First-principles data

[DFT-r2SCAN] K2PdBr4 (space group P4/mmm): electronic permittivity = 3.07
[DFT-r2SCAN] CsMoNbO6 (space group P4_1): electronic permittivity = 4.62, lowest optical vibration at Γ = 32 cm⁻¹, highest vibration at Γ, with the longitudinal shift = 930 cm⁻¹, mean frequency of the polar vibrations = 51 cm⁻¹
[DFT-r2SCAN] CdO9Sr3Zn5 (space group Cc): electronic permittivity = 3.90, lowest optical vibration at Γ = 19 cm⁻¹, highest vibration at Γ, with the longitudinal shift = 575 cm⁻¹, mean frequency of the polar vibrations = 157 cm⁻¹
[DFT-r2SCAN] KO9TaW2 (space group Cm): electronic permittivity = 5.14, lowest optical vibration = 48 cm⁻¹, highest vibration at Γ, with the longitudinal shift = 1000 cm⁻¹, largest principal refractive index = 2.34, largest principal Born charge of Ta = 8.92 e
[DFT-r2SCAN] wurtzite BeO: electronic permittivity = 2.95, lowest optical vibration at Γ = 340 cm⁻¹, highest vibration at Γ, with the longitudinal shift = 1112 cm⁻¹, mean frequency of the polar vibrations = 720 cm⁻¹ [experimental value: electronic permittivity 3 (wurtzite)]
[DFT-r2SCAN] defect chalcopyrite Al2CdS4: electronic permittivity = 4.65, lowest optical vibration at Γ = 91 cm⁻¹, highest vibration at Γ, with the longitudinal shift = 501 cm⁻¹
[DFT-r2SCAN] sulvanite-type Cu3S4Ta: electronic permittivity = 5.97
[DFT-r2SCAN] wurtzite MgSe (space group P63mc): electronic permittivity = 4.24 [experimental value: MgSe (rock-salt, Fm-3m): electronic permittivity 5.95]
[DFT-r2SCAN] Ca8F12O40Si19 (space group P1): electronic permittivity = 2.27, lowest optical vibration at Γ = 23 cm⁻¹, highest vibration at Γ, with the longitudinal shift = 1246 cm⁻¹
[DFT-r2SCAN] vacancy-ordered double perovskite Cl6Cs2Zr: electronic permittivity = 2.80, lowest optical vibration = 48 cm⁻¹, highest vibration at Γ, with the longitudinal shift = 339 cm⁻¹, largest principal refractive index = 1.67, largest principal Born charge of Zr = 4.18 e
[DFT-r2SCAN] O5Si2Zn (space group Cccm): electronic permittivity = 2.37, lowest optical vibration at Γ = 19 cm⁻¹, highest vibration at Γ, with the longitudinal shift = 1280 cm⁻¹
[DFT-PBEsol] Ba2O6TiZr (space group Fm-3m): electronic permittivity = 5.67, lowest optical vibration at Γ = 110 cm⁻¹, highest vibration at Γ, with the longitudinal shift = 778 cm⁻¹, mean frequency of the polar vibrations = 126 cm⁻¹
[DFT-r2SCAN] Li2O6TeZr (space group R3): electronic permittivity = 3.97, lowest optical vibration at Γ = 175 cm⁻¹, highest vibration at Γ, with the longitudinal shift = 831 cm⁻¹, mean frequency of the polar vibrations = 223 cm⁻¹
[DFT-HSE06] tetragonal F4PbSn: electronic permittivity = 3.25, lowest optical vibration at Γ = -54 cm⁻¹, highest vibration at Γ, with the longitudinal shift = 448 cm⁻¹
[DFT-r2SCAN] FLi (space group I4_1md): electronic permittivity = 1.69 [experimental value: FLi (Fm-3m): electronic permittivity 2]
[DFT-r2SCAN] FO3TiY (space group C2/m): electronic permittivity = 3.78, lowest optical vibration = 115 cm⁻¹, highest vibration at Γ, with the longitudinal shift = 845 cm⁻¹, largest principal refractive index = 2.02, largest principal Born charge of Ti = 5.76 e
[DFT-r2SCAN] As3Ca2Li3Mg (space group R3m): electronic permittivity = 7.63
[DFT-r2SCAN] Ca3OSb2Sr (space group Imm2): electronic permittivity = 7.58, lowest optical vibration at Γ = 72 cm⁻¹, highest vibration at Γ, with the longitudinal shift = 413 cm⁻¹, mean frequency of the polar vibrations = 124 cm⁻¹
[DFT-r2SCAN] Ba2CuO4Sc (space group P4/mmm): electronic permittivity = 4.44, lowest optical vibration = 79 cm⁻¹, highest vibration at Γ, with the longitudinal shift = 728 cm⁻¹
[DFT-r2SCAN] CsLiO4W (space group I-4): electronic permittivity = 2.46, lowest optical vibration at Γ = 42 cm⁻¹, highest vibration at Γ, with the longitudinal shift = 974 cm⁻¹
[DFT-r2SCAN] NaP2S6Sb (space group P2_1): electronic permittivity = 5.45, lowest optical vibration at Γ = 40 cm⁻¹, highest vibration at Γ, with the longitudinal shift = 687 cm⁻¹
[DFT-r2SCAN] Cl2MoO2 (space group Cc): electronic permittivity = 3.98
[DFT-r2SCAN] ClIO4Ta2 (space group Amm2): electronic permittivity = 5.28, lowest optical vibration at Γ = 41 cm⁻¹, highest vibration at Γ, with the longitudinal shift = 838 cm⁻¹, total width of the hyperbolic ranges = 556 cm⁻¹
[DFT-HSE06] bütschliite C2CaK2O6: electronic permittivity = 2.36, lowest optical vibration at Γ = 61 cm⁻¹, highest vibration at Γ, with the longitudinal shift = 1597 cm⁻¹, polar coupling factor 1/ε∞ − 1/ε0 = 0.280
[DFT-r2SCAN] zincblende BSb: electronic permittivity = 10.82, lowest optical vibration at Γ = 599 cm⁻¹, highest vibration at Γ, with the longitudinal shift = 614 cm⁻¹, polar coupling factor 1/ε∞ − 1/ε0 = 0.0047
[DFT-r2SCAN] K2PtAs2 (space group Cmcm): electronic permittivity = 6.30
[DFT-r2SCAN] O7Te2W (space group Pmn2_1): electronic permittivity = 4.24
[DFT-r2SCAN] beta-SrBr2 (space group Fm-3m): electronic permittivity = 3.13
[DFT-r2SCAN] TaO(PO4) (space group Cc): electronic permittivity = 3.68, lowest optical vibration at Γ = 50 cm⁻¹, highest vibration at Γ, with the longitudinal shift = 1241 cm⁻¹, mean frequency of the polar vibrations = 59 cm⁻¹
[DFT-r2SCAN] Bi5CsTe8 (space group C2/m): electronic permittivity = 15.71
[DFT-r2SCAN] PbBiScSe4 (space group P2/m): electronic permittivity = 13.91
[DFT-r2SCAN] delafossite LaCuO2 (space group R-3m): electronic permittivity = 4.57, lowest optical vibration at Γ = 115 cm⁻¹, highest vibration at Γ, with the longitudinal shift = 700 cm⁻¹